Simulation summary

Compound & Symmetry & Case & Method & Density of states within about 0.4 eV of the Fermi level [states/eV per atom] \\
\hline
rock-salt ScS & Fm$\bar{3}$m & $\mathrm{W_{Sc}}$, 1 in 16 & DFT-PBEsol & 0.526 \\
lanthanum tin oxide (La$_{5}$Sn$_{2}$O$_{12}$) & C2/m & - & HSE12s & 0.760 \\
CrB-type YSi & - & - & HISS & 0.400 \\
indium mercury selenide (In$_{4}$HgSe$_{3}$) & Pmn2$_{1}$ & $\mathrm{Va_{In}}^{×}$ (site 1 of 3), 32-atom cell & DFT-HSE06 & 0.192 \\